DFT results

Zn5S3SeTe (R3m), -3.6% biaxial strain in the (0001) plane | Stillinger-Weber (force field) | E_strain 34.58 meV/atom | average in-plane stress (tensile positive) -6.667 GPa
tetragonal Fe2CoNi2 (I4mm), -2.4% uniaxial strain along [001] | MEAM (force field) | E_strain 2.699 meV/atom | uniaxial stress σ (positive in tension) -3.085 GPa